Computed values

| compound | system | functional | remark | result |
|---|---|---|---|---|
| clean Ru(0001) surface | reaction HfCp(NMe2)3 → C11H22HfN3* + H* (by C-H scission; HfCp(NMe2)3 = (cyclopentadienyl)tris(dimethylamido)hafnium) at a full inhibitor layer of ethanethiol (bound by EtSH → C2H5S* + ½ H2; 6.3 per nm²), less one molecule per cell,, at a gas pressure of 10 Pa, in a 1.57 nm² simulation cell | transition-state theory on optB88-vdW//r2SCAN+rVV10 | not checked against measurements; an unconfirmed saddle; assumes that the H is carried off; other bonds change too; the inhibitors move aside, over an unknown barrier; with estimated vibrations | log10 of the net rate per site in s⁻¹, ignoring competing reactions (150 °C) -18.3; log10 of the net rate per site in s⁻¹, ignoring competing reactions (250 °C) -16.1; log10 of the net rate per site in s⁻¹, ignoring competing reactions (350 °C) -14.6 |
| hydroxylated wurtzite ZnO(0001) (5.6 bridging OH/nm²) | surface Zn atom (bonded to 3 O; 1.5 Å below the adsorbate-free surface's top heavy atom) beside reacted AlMe2Cl (split into C2H6Al (on O) and Cl (on Zn)), surface coverage 0.92 nm⁻² | HSE06 ΔSCF on r2SCAN+rVV10 geometries | its lab check passed, but had no case like this; the slab has an unscreened polarization field; the slab's own field lowers the top's lines by roughly 0.2 eV against the substrate's; its calibration, in a metal, may not carry over; other products may be lower | core-level Zn 2p3/2 binding energy (from the vacuum level of the adsorbate-free surface, calibrated to one measured line) 1024.89 eV |